Simulation summary

[r²SCAN+rVV10] cubic Cl6Cs2GaK (Fm-3m): distance to the next valence band = 0.00 eV
[r²SCAN+rVV10] orthorhombic Bi2CuSbSe5 (Cmc21): distance to the next valence band = 0.00 eV
[r²SCAN+rVV10] tetragonal cesium hexabromobismuthate(III) (P42/m): distance to the next valence band = 0.00 eV
[r²SCAN+rVV10] tetragonal AgBr4Cs5 (I4/mmm): distance to the next valence band = 2.56 eV
[DFT (r2SCAN)] rhombohedral DyLi4S8Y3 (R-3m): distance to the next valence band = 0.07 eV
[r²SCAN+rVV10] CdI (P-3m1): distance to the next valence band = 0.84 eV
[DFT (r2SCAN)] CdBeSe2 (P-4m2): distance to the next valence band = 0.00 eV
[r²SCAN+rVV10] orthorhombic Bi3GaTe6 (Cmc21): distance to the next valence band = 0.00 eV